silicon-I, substitutional Ag dopant, Δμ at the growth limit of lowest defect ΔHf | r2SCAN with HSE06 band edges | defect formation energy with EF halfway between the VBM and CBM: 2.73 eV
ZnBe3Te4 (P-43m), Cr on Zn's site | r2SCAN with HSE06 band edges | photoluminescence linewidth at 300 K for recombination of a valence-band hole with the defect in charge state -1: 0.22 eV
Ba2PdGa10 (I4/mmm), (101) surface, ending in Ga over Pd | r2SCAN meta-GGA | work function φ: 3.7 eV
orthorhombic barium fluoride(001) surface (Pnma), top layer F, then Ba | r2SCAN meta-GGA | specific surface energy: 0.5 J/m^2 [experimental value: BaF2 (fluorite, Fm-3m): surface energy = 0.28 J/m² (controlled cleavage)]
AsCaSbSrZn(010) surface (Cmc21), top layer Sr, then As, from the bulk band edges | r2SCAN+rVV10 | CBM depth below vacuum: 1.7 eV
HfTi7N8 (Fm-3m), (100) surface, ending in HfTi3N4 over Ti4N4 | r2SCAN meta-GGA | work function φ: 2.5 eV
cadmium silicon phosphide chalcopyrite, vacant P site | DD-RSH-CAM (remark: further charges may be stable) | trap level Et − Ev (+1/+3): 0.30 eV | trap depth Ec − Et (+1/+3): 1.74 eV | trap level Et − Ev (0/+1): 0.82 eV | trap depth Ec − Et (0/+1): 1.22 eV | trap level Et − Ev (−1/0): 1.07 eV | trap depth Ec − Et (−1/0): 0.98 eV
coesite (silica) (C2/c), F-on-O substitution, 8f site at (0.21, 0.46, 0.98) | r2SCAN with HSE06 band edges | photoluminescence linewidth at 300 K for recombination of a valence-band hole with the defect in charge state 0: 1.04 eV